First-principles data

[PBEsol on HSE06 geometries] ordered Hf₀.₅Zr₀.₅O₂ (space group Pc), Hf-site Sc paired with H at an interstitial site (Sc_{Hf}–Hᵢ), polar orthorhombic phase, Hf and Zr in alternate (001) planes, charge -1, spin 1/2, about C1 symmetry, nucleus: Zr with 7 O at 2.04 to 2.29 Å, 3.55 Å from the atom with the most spin (remark: not checked against measurements; this charge is never the stable one): CQ(⁹¹Zr) = 20.3 MHz
[r²SCAN on HSE06 geometries] m-ZrO₂, O-site C paired with Zr-site Sc (C_{O}–Sc_{Zr}), charge 0, spin 1/2, on the O site with 3 Zr at a mean 2.09 Å, about C1 symmetry, nucleus: Zr with 6 O at 2.11 to 2.29 Å and 1 C at 2.22 Å, 2.22 Å from the atom with the most spin (remark: this charge is never the stable one): CQ(⁹¹Zr) = -34.2 MHz, net spin within the atom's Voronoi cell = 0.016 electrons
[DD-PBE0 on HSE06 geometries] zircon-type ZrSiO₄, O-site F paired with Si-site P (F_{O}–P_{Si}), charge +1, spin 1/2, about Cs symmetry, nucleus: Zr with 7 O at 2.11 to 2.27 Å and 1 F at 2.23 Å, 3.53 Å from the atom with the most spin (remark: this charge is never the stable one): CQ(⁹¹Zr) = -25.4 MHz, net spin within the atom's Voronoi cell = 0.013 electrons
[DD-PBE0 on HSE06 geometries] aluminum nitride (AlN), Al-site Zr paired with a missing Al atom (Zr_{Al}–v_{Al}), charge +1, spin 3/2, about Cs symmetry, nucleus: Zr with 5 N at 1.96 to 2.93 Å, part of the defect, 4.45 Å from the atom with the most spin (remark: the ground state is unsure): CQ(⁹¹Zr) = -29.8 MHz, net spin within the atom's Voronoi cell = -0.006 electrons
[HSE06] monoclinic HfO₂ (space group P2₁/c), Hf-site Sr paired with Hf-site Zr (Sr_{Hf}–Zr_{Hf}), charge -1, spin 1/2, about C1 symmetry, nucleus: Zr with 7 O at 1.94 to 2.29 Å, part of the defect, 3.84 Å from the atom with the most spin: CQ(⁹¹Zr) = 37.0 MHz, ηQ = 0.72, net spin within the atom's Voronoi cell = 0.000 electrons
[PBEsol on HSE06 geometries] beta-Ga₂O₃, Ga-site Zr paired with interstitial O (Zr_{Ga}–Oᵢ), charge 0, spin 1/2, on the Ga site with 6 O at a mean 2.00 Å, about C1 symmetry, nucleus: Zr with 7 O at 2.05 to 2.24 Å, part of the defect, 2.08 Å from the atom with the most spin (remark: this charge is never the stable one): CQ(⁹¹Zr) = -32.6 MHz, net spin within the atom's Voronoi cell = -0.009 electrons